Compound & Space group & Theory & Remark & Mixing energy relative to Ta3CN2 and Nb3CN2 in the Amm2 structure [meV per atom] \\
\hline
TaNb5C2N4 & Cm & GGA-PBEsol & doubtful: it includes the strain energy of another functional's geometry & -4.364 \\
Ta2NbCN2 & Amm2 & r²SCAN & doubtful: it includes the strain energy of another functional's geometry & -20.95 \\